Computed values

Calculations on Ga_Zn in Ba3P4Zn2 [No. 12] (on 1 of 8 sublattice sites) with HSE06 yield a calculated energy separation between the highest filled and lowest empty states of 0.000 eV.

With SG4, we obtain for Ca3Zn4 [C2/m] a density of electronic states g(E) within roughly 0.4 eV on either side of the Fermi level of 0.684 states/eV per atom.

With HSEsol, we obtain for a neutral Se interstitial in RaGa2SiSe6 [P1] (30-atom cell) a calculated maximum gap around the Fermi energy of 2.641 eV and a calculated energy separation between the highest filled and lowest empty states of 2.641 eV.

With r2SCAN+rVV10, we obtain for a 2D form of I6In2Zr [No. 148] (4-layer) a cleavage energy of 0.22 J m-2.

Calculations on C9Nb17Y [No. 160] with optB88-vdW yield a density of electronic states g(E) within roughly 0.4 eV on either side of the Fermi level of 0.576 states/eV per atom.

With r2SCAN, we obtain for AsFrZn [No. 194] a calculated maximum gap around the Fermi energy of 0.413 eV and a calculated energy separation between the highest filled and lowest empty states of 0.413 eV.

With HSE06, we obtain for Mn_Cr in Al2CrCu [No. 123] (on 1 of 8 sublattice sites) (remark: doubtful) a net magnetic moment of the simulation cell (spin only) of 26.47 μB.

With r2SCAN+SOC, we obtain for the (11-20) surface of Cd2RaSb2 [No. 164] (d_slab = 12.0 Å) a valence band maximum below the vacuum level of 3.73 eV.

Calculations on the (10-10) surface of Cr2Mn [P-3m1] (10.2 Å film) with vdW-DF3-opt1 yield a density of electronic states g(E) within roughly 0.2 eV on either side of the Fermi level of 1.374 states/eV per atom.

Calculations on Tl_In in Ag2F7InMg weberite (on 1 of 4 sublattice sites) with WC yield a calculated maximum gap around the Fermi energy of 0.942 eV and a calculated energy separation between the highest filled and lowest empty states of 0.942 eV.

Calculations on Va_Al^{×} (site 4 of 5) in Al7GaSr2 [No. 115] (vs. pure elements, 40 atoms/cell) with r2SCAN (remark: doubtful) yield a defect formation enthalpy ΔH_f of 1.18 eV.

With r2SCAN+SOC, we obtain for Nb_Ti in AlNTi2 MAX phase (on 1 of 16 sublattice sites) a density of electronic states g(E) within roughly 0.4 eV on either side of the Fermi level of 0.414 states/eV per atom.